First-principles data

* TaRu2Al (space group P4/mmm): DFT (PBE) Θ$_D$ (elastic) 437.1 K
* trigonal Al$_2$InF$_9$ (aluminum indium fluoride) (space group P$\bar{3}$m1, #164): PET-MAD-S 1.6 (machine-learned potential) Θ$_D$ (elastic) 567.1 K
* cubic InSb$_7$ (indium antimonide) (space group Im$\bar{3}$m, #229): PET-OMAD-S (machine-learned potential) Θ$_D$ (elastic) 156.6 K
* tetragonal Na$_2$HF (space group P4/mmm, #123): DFT (PBEsol) Θ$_D$ (elastic) 486.7 K
* orthorhombic Li$_4$SiO$_4$ (tetralithium silicate) (space group Cmcm, #63): MACE-MPA-0 (machine-learned potential) Θ$_D$ (elastic) 750.4 K
* orthorhombic Al$_2$SnO$_5$ (aluminum tin oxide) (space group Cmcm, #63): DFT (PBEsol) Θ$_D$ (elastic) 617.5 K
* orthorhombic TiSn$_3$O$_8$ (titanium tin oxide) (space group C222, #21): rigid-ion Morse (force field) Θ$_D$ (elastic) 494.9 K
* ScAl5N6 (space group P31m): DFT (PBE) Θ$_D$ (elastic) 812.7 K
* orthorhombic Zr$_3$TiO$_8$ (zirconium titanium oxide) (space group C222, #21): MACE-MPA-0 (machine-learned potential) Θ$_D$ (elastic) 413.1 K
* GaVC2 (space group P63mc): DFT (PBE) Θ$_D$ (elastic) 498.5 K
* cubic BaSrZrTiO$_6$ (space group F$\bar{4}$3m, #216): DFT (PBE) Θ$_D$ (elastic) 565.5 K
* triclinic SnGeSi$_2$O$_8$ (space group P1, #1): rigid-ion Morse (force field) Θ$_D$ (elastic) 300.3 K
* Sc2TaNbO8 (space group Immm): SevenNet-0 (machine-learned potential) Θ$_D$ (elastic) 543.0 K
* cubic Ba-Sr-Cd compound BaSrCd$_2$ (space group Fm$\bar{3}$m, #225): PET-OMAD-S (machine-learned potential) Θ$_D$ (elastic) 164.9 K
* In4P2AsSb (space group Pmm2): DFT (LDA) (remark: doubtful) Θ$_D$ (elastic) 251.6 K
* orthorhombic NaGaF$_4$ (sodium gallium fluoride) (space group Cmcm, #63): PET-MAD-S 1.6 (machine-learned potential) Θ$_D$ (elastic) 445.5 K
* Al2GaInO6 (space group R3, no. 146): r²SCAN+D4 Θ$_D$ (elastic) 685.2 K
* tetragonal Al$_2$AsP (space group P4/mmm, #123): GFN1-xTB (tight binding) Θ$_D$ (elastic) 413.6 K
* monoclinic Pd$_4$Ni$_2$SnGe$_2$ (palladium nickel tin germanide) (space group Pm, #6): MACE-MPA-0 (machine-learned potential) Θ$_D$ (elastic) 271.3 K
* Cd4S2TeSe (space group Pm): DFT (r2SCAN) Θ$_D$ (elastic) 190.9 K
* tetragonal KNaH$_2$ (potassium sodium hydride) (space group P4/mmm, #123): PET-OMAD-S (machine-learned potential) Θ$_D$ (elastic) 373.6 K
* cubic SrCaSn$_2$O$_6$ (strontium calcium tin oxide) (space group Fm$\bar{3}$m, #225): SevenNet-l3i5 (machine-learned potential) Θ$_D$ (elastic) 544.1 K
* cubic Sc$_3$AlN$_4$ (scandium aluminum nitride) (space group Pm$\bar{3}$m, #221): DFT (PBEsol) Θ$_D$ (elastic) 941.2 K
* cubic Cd$_4$Te$_3$Se (space group P$\bar{4}$3m, #215): SevenNet-l3i5 (machine-learned potential) Θ$_D$ (elastic) 154.4 K